Simulation summary

crystal; system; functional; result
single gas-phase pair of neutral Na and Rb atoms; lowest of the calculated electronic states; scalar-relativistic r2SCAN; "energy of the next electron configuration found above the lowest (1.1 Å apart) 0.92 eV; energy of the next electron configuration found above the lowest (2 Å apart) 0.99 eV; energy of the next electron configuration found above the lowest (2.2 Å apart) 0.96 eV; energy of the next electron configuration found above the lowest (2.4 Å apart) 0.93 eV; energy of the next electron configuration found above the lowest (2.6 Å apart) 0.90 eV; energy of the next electron configuration found above the lowest (2.8 Å apart) 0.87 eV"
single gas-phase pair of neutral Mg and Pd atoms; lowest of the calculated electronic states; scalar-relativistic r2SCAN; "energy of the next electron configuration found above the lowest (0.6 Å apart) 0.52 eV; energy of the next electron configuration found above the lowest (0.8 Å apart) 0.68 eV; energy of the next electron configuration found above the lowest (0.9 Å apart) 0.06 eV; energy of the next electron configuration found above the lowest (1 Å apart) 0.23 eV; energy of the next electron configuration found above the lowest (1.1 Å apart) 0.22 eV; energy of the next electron configuration found above the lowest (1.2 Å apart) 0.72 eV"
single gas-phase pair of neutral Sc and Nb atoms; lowest of the calculated electronic states; scalar-relativistic r2SCAN; "energy of the next electron configuration found above the lowest (0.25 Å apart) 0.33 eV; energy of the next electron configuration found above the lowest (0.3 Å apart) 0.83 eV; energy of the next electron configuration found above the lowest (0.35 Å apart) 0.50 eV; energy of the next electron configuration found above the lowest (0.4 Å apart) 0.48 eV; energy of the next electron configuration found above the lowest (0.45 Å apart) 0.11 eV; energy of the next electron configuration found above the lowest (1.1 Å apart) 0.04 eV"
single gas-phase pair of neutral P and Tc atoms; lowest of the calculated electronic states; scalar-relativistic r2SCAN; "energy of the next electron configuration found above the lowest (0.8 Å apart) 0.69 eV; energy of the next electron configuration found above the lowest (0.9 Å apart) 0.44 eV; energy of the next electron configuration found above the lowest (1 Å apart) 0.72 eV; energy of the next electron configuration found above the lowest (1.2 Å apart) 0.51 eV; energy of the next electron configuration found above the lowest (1.3 Å apart) 0.28 eV; energy of the next electron configuration found above the lowest (1.4 Å apart) 0.40 eV"
single gas-phase pair of neutral Ba and Hg atoms; lowest of the calculated electronic states; scalar-relativistic r2SCAN; "energy of the next electron configuration found above the lowest (0.4 Å apart) 0.08 eV; energy of the next electron configuration found above the lowest (0.6 Å apart) 0.17 eV; energy of the next electron configuration found above the lowest (0.7 Å apart) 0.56 eV; energy of the next electron configuration found above the lowest (0.8 Å apart) 0.06 eV; energy of the next electron configuration found above the lowest (0.9 Å apart) 0.07 eV; energy of the next electron configuration found above the lowest (1 Å apart) 0.48 eV"
single gas-phase pair of neutral F and Cs atoms; lowest of the calculated electronic states; scalar-relativistic r2SCAN; "energy of the next electron configuration found above the lowest (0.4 Å apart) 0.02 eV; energy of the next electron configuration found above the lowest (0.45 Å apart) 0.02 eV; energy of the next electron configuration found above the lowest (0.5 Å apart) 0.46 eV; energy of the next electron configuration found above the lowest (0.6 Å apart) 0.27 eV; energy of the next electron configuration found above the lowest (0.7 Å apart) 0.69 eV"
an isolated pair of neutral H and Cd atoms; lowest electronic state found; scalar-relativistic r2SCAN; "energy of the next electron configuration found above the lowest (0.25 Å apart) 0.28 eV; energy of the next electron configuration found above the lowest (0.3 Å apart) 0.38 eV; energy of the next electron configuration found above the lowest (0.35 Å apart) 0.45 eV; energy of the next electron configuration found above the lowest (0.4 Å apart) 0.49 eV; energy of the next electron configuration found above the lowest (0.45 Å apart) 0.51 eV; energy of the next electron configuration found above the lowest (0.5 Å apart) 0.53 eV"
single gas-phase pair of neutral Cl and Re atoms; lowest of the calculated electronic states; scalar-relativistic r2SCAN; "energy of the next electron configuration found above the lowest (1.2 Å apart) 0.74 eV; energy of the next electron configuration found above the lowest (1.3 Å apart) 0.20 eV; energy of the next electron configuration found above the lowest (1.4 Å apart) 0.03 eV; energy of the next electron configuration found above the lowest (1.5 Å apart) 0.02 eV; energy of the next electron configuration found above the lowest (1.6 Å apart) 0.40 eV; energy of the next electron configuration found above the lowest (1.8 Å apart) 0.87 eV"
single gas-phase pair of neutral F and Co atoms; lowest of the calculated electronic states; scalar-relativistic r2SCAN; "energy of the next electron configuration found above the lowest (1.4 Å apart) 0.04 eV; energy of the next electron configuration found above the lowest (1.5 Å apart) 0.13 eV"
single gas-phase pair of neutral Zr and Ba atoms; lowest of the calculated electronic states; scalar-relativistic r2SCAN; "energy of the next electron configuration found above the lowest (2 Å apart) 0.19 eV; energy of the next electron configuration found above the lowest (2.2 Å apart) 0.05 eV; energy of the next electron configuration found above the lowest (2.4 Å apart) 0.03 eV; energy of the next electron configuration found above the lowest (2.6 Å apart) 0.09 eV"
an isolated pair of neutral Si and Kr atoms; lowest electronic state found; scalar-relativistic r2SCAN; "energy of the next electron configuration found above the lowest (0.25 Å apart) 0.10 eV; energy of the next electron configuration found above the lowest (0.45 Å apart) 0.84 eV; energy of the next electron configuration found above the lowest (0.5 Å apart) 0.79 eV; energy of the next electron configuration found above the lowest (0.6 Å apart) 0.09 eV; energy of the next electron configuration found above the lowest (0.7 Å apart) 0.11 eV; energy of the next electron configuration found above the lowest (0.8 Å apart) 0.09 eV"
single gas-phase pair of neutral Ba and Hf atoms; lowest of the calculated electronic states; scalar-relativistic r2SCAN; "energy of the next electron configuration found above the lowest (0.6 Å apart) 0.86 eV; energy of the next electron configuration found above the lowest (0.7 Å apart) 0.07 eV; energy of the next electron configuration found above the lowest (0.8 Å apart) 0.86 eV; energy of the next electron configuration found above the lowest (0.9 Å apart) 0.87 eV; energy of the next electron configuration found above the lowest (1 Å apart) 0.86 eV; energy of the next electron configuration found above the lowest (1.1 Å apart) 0.84 eV"
single gas-phase pair of neutral Co and W atoms; lowest of the calculated electronic states; scalar-relativistic r2SCAN; "energy of the next electron configuration found above the lowest (1.5 Å apart) 0.66 eV; energy of the next electron configuration found above the lowest (1.6 Å apart) 0.67 eV; energy of the next electron configuration found above the lowest (1.8 Å apart) 0.51 eV; energy of the next electron configuration found above the lowest (2 Å apart) 0.05 eV"
single gas-phase pair of neutral C and Pt atoms; lowest of the calculated electronic states; scalar-relativistic r2SCAN; energy of the next electron configuration found above the lowest (0.7 Å apart) 0.82 eV
single gas-phase pair of neutral Ar and Bi atoms; lowest of the calculated electronic states; scalar-relativistic r2SCAN; "energy of the next electron configuration found above the lowest (0.9 Å apart) 0.45 eV; energy of the next electron configuration found above the lowest (2.2 Å apart) 0.81 eV; energy of the next electron configuration found above the lowest (2.4 Å apart) 0.10 eV; energy of the next electron configuration found above the lowest (2.6 Å apart) 0.45 eV; energy of the next electron configuration found above the lowest (2.8 Å apart) 0.86 eV"
single gas-phase pair of neutral Li and Re atoms; lowest of the calculated electronic states; scalar-relativistic r2SCAN; "energy of the next electron configuration found above the lowest (0.125 Å apart) 0.14 eV; energy of the next electron configuration found above the lowest (0.15 Å apart) 0.94 eV; energy of the next electron configuration found above the lowest (0.2 Å apart) 0.60 eV; energy of the next electron configuration found above the lowest (0.25 Å apart) 0.27 eV; energy of the next electron configuration found above the lowest (0.3 Å apart) 0.18 eV; energy of the next electron configuration found above the lowest (0.35 Å apart) 0.73 eV"